Computed values

## amorphous indium gallium zinc oxide with an atomic ratio of In:Ga:Zn = 2:1:1, O atom (bonded to 1 In, 1 Ga and 1 Zn; 3.53 Å from the defect) at an O vacancy with one H 3.7 Å away (charge -1; as H on metal; the missing O was bonded to 1 In, 1 Ga and 1 Zn; the metals nearest to the vacant site are In at 2.2 Å, In at 2.6 Å, Ga at 3.3 Å, Zn at 3.6 Å and Ga at 3.8 Å)
HSE06 on r2SCAN geometries results
remark: such values missed their lab check; a learned potential made the glass; it may ionize in a larger cell; metals trap two of the electrons, and in HSE06 such forms are almost never as stable as charge +1; includes a lasting rearrangement of the glass
nuclear quadrupole coupling constant C_Q of ¹⁷O: 4.51 MHz